Task: estimate the r²SCAN+rVV10 result for Rb3N2F9 [P321].
Answer: nearest neighbours (N–F) 1.40 Å and nearest neighbours (Rb–F) 2.59 Å

Task: estimate the r²SCAN+rVV10 result for Gd3BiO4Br4 [Amm2].
Answer: nearest neighbours (Gd–O) 2.25 Å, nearest neighbours (Bi–O) 2.26 Å and nearest neighbours (Gd–Br) 3.10 Å

Task: estimate the DFT (r2SCAN) result for La4Cu2Sn5 [C2/m].
Answer: nearest neighbours (Cu–Sn) 2.65 Å and nearest neighbours (La–Sn) 3.25 Å

Task: estimate the r²SCAN+rVV10 result for Cs4Au6Se5 [P31m].
Answer: nearest neighbours (Au–Se) 2.43 Å and nearest neighbours (Cs–Se) 3.54 Å

Q: What does DFT (r2SCAN) give for Ta14WRu [Cmmm]?
A: The nearest neighbours (Ta–Ru) is 2.75 Å, the nearest neighbours (Ta–W) is 2.76 Å and the nearest neighbours (Ta–Ta) is 2.82 Å.

Q: What does r²SCAN+rVV10 give for Cs2InAs [Amm2]?
A: The nearest neighbours (In–As) is 2.70 Å and the nearest neighbours (Cs–As) is 3.74 Å.

Q: What does r²SCAN+rVV10 give for Ag2ReBr6 [R-3]?
A: The nearest neighbours (Re–Br) is 2.52 Å and the nearest neighbours (Ag–Br) is 2.76 Å.

Q: What does r²SCAN+rVV10 give for ZnInCl3 [P1]?
A: The nearest neighbours (Zn–Cl) is 2.21 Å and the nearest neighbours (In–Cl) is 2.98 Å.

Q: What does DFT (r2SCAN) give for Sr3HfRuO7 [I4mm]?
A: The nearest neighbours (Ru–O) is 1.99 Å, the nearest neighbours (Hf–O) is 2.01 Å and the nearest neighbours (Sr–O) is 2.41 Å.

Q: What does DFT (r2SCAN) give for BaMg6Sn2 [P4/mmm]?
A: The nearest neighbours (Mg–Sn) is 2.91 Å, the nearest neighbours (Mg–Mg) is 3.17 Å and the nearest neighbours (Ba–Sn) is 3.69 Å.

Task: estimate the DFT (r2SCAN) result for YNiPt2 [P4/mmm].
Answer: nearest neighbours (Ni–Pt) 2.84 Å and nearest neighbours (Y–Pt) 2.84 Å

Task: estimate the r²SCAN+U+rVV10 result for ScVO2Cl2 [Pmm2].
Answer: nearest neighbours (V–O) 2.00 Å, nearest neighbours (Sc–O) 2.02 Å, nearest neighbours (V–Cl) 2.39 Å and nearest neighbours (Sc–Cl) 2.49 Å